Simulation summary

crystal  symmetry  system  expt.  method  remark  E_vac − E_CBM [eV]
ordered GaTe₀.₅Se₀.₅  -  V_{Te}× (site 3 of 3) in a sheet, supercell size: 36 atoms  -  SCAN  doubtful  4.21
tetragonal AsGa₃Sb₂(100) slab  I4̄m2, #119  6.3 Å thin film  -  r²SCAN  -  4.61
monoclinic MoS₄Se₂W₂  Cm, #8  two-dimensional structure, thickness of 2 layers  -  rev-vdW-DF2  doubtful  4.45
monoclinic As₂Ge₃P₄Si₃  Cm, #8  two-dimensional structure, thickness of 2 layers  -  r²SCAN+D3(BJ)  doubtful  3.88
θ-Al2O3  C2/m  (100) surface, 5.8 Å film  Al2O3 (amorphous): electron affinity = 3 eV  HSE06@PBE  -  2.39
CuPt-ordered In₀.₅Al₀.₅P(112̄0) slab  R3m, #160  4.0 Å thin film  -  GGA-PBEsol  -  3.76
trigonal ordered InP₀.₅As₀.₅(112̄0) slab  P3m1, #156  8.4 Å thin film  -  GGA-PBE  -  3.91
Sc2GaAl3N6  C2/m  (100) surface, 13.6 Å film  -  GGA-PBE  -  2.92
alpha-MgH2  P42/mnm  (100) surface, 6.8 Å film  -  r²SCAN+D3(BJ)  -  2.47
orthorhombic ordered In₀.₅Ga₀.₅N(010) slab  Pmc2₁, #26  17.7 Å thin film  -  GGA-PBE  -  4.69
α-Bi₂Se₃  -  two-dimensional structure, layer count 1  -  PBEsol+D3(BJ)  -  4.94
rhombohedral Ga₂Te₃(112̄0) slab  R3̄m, #166  4.1 Å thin film  -  GGA-PBEsol  -  4.35
WMoO6  Pm  sheet, 2 layers  -  rev-vdW-DF2  doubtful  7.21
monoclinic GaLuO₃(001) slab  C2/m, #12  17.9 Å thin film  -  HSE  -  4.09
AsIn  -  film with its surfaces parallel to the (101̄0) planes, thickness of about 8 Å, with substitution of the outermost As by P  -  HSE06@PBE  -  4.16
orthorhombic AlAs₃Ga₂(100) slab  Imm2, #44  8.1 Å thin film  -  PBE+D3(BJ)  -  3.93